Computed values

crystal & symmetry & case & method & mean atomic volume [Å³/atom] \\
\hline
tetragonal SnSi₆C₇ & I-4m2 & (001) in-plane biaxial strain of +2% & GGA-PBE & 11.5 \\